Computed values

Compound	Space group	Case	Theory	Result
ScSn2BiO6	Imm2	-	SevenNet-0 (machine-learned potential)	minimum optical phonon frequency ω_min at the Γ point (imaginary modes negative) -70.07 cm^-1
KRb3Ni2O4	No. 38	+2.4% biaxial strain in the (001) plane, other dimensions held	WC	calculated band gap 1.00 eV